Simulation summary

| compound | system | functional | result |
|---|---|---|---|
| Ru substituting for Si at the (131) twin boundary in C54 TiSi2 | most stable site, one solute atom per 0.73 nm², with a the shortest axis and c the longest | DFT (r2SCAN) | nearest Si neighbor distance of the Ru solute 2.42 Å; nearest Ti neighbor distance of the Ru solute 2.53 Å; Bader charge of the Ru solute -1.04 e; V_Vor(Ru solute) 13.4 Å3 |
| Ru substituting for Si at the (112)[1-10] symmetric tilt grain boundary in C11b MoSi2 | most stable site, one solute atom per 0.82 nm² | DFT (r2SCAN) | nearest Si neighbor distance of the Ru solute 2.30 Å; nearest Mo neighbor distance of the Ru solute 2.62 Å; Bader charge of the Ru solute -0.61 e; Hirshfeld spin moment of the Ru solute 0.00 Bohr magnetons; V_Vor(Ru solute) 15.4 Å3 |